HSE gives InSc3O6 (Cm) (on the lattice of InGa3O6) a theoretical energy gap of 5.48 eV.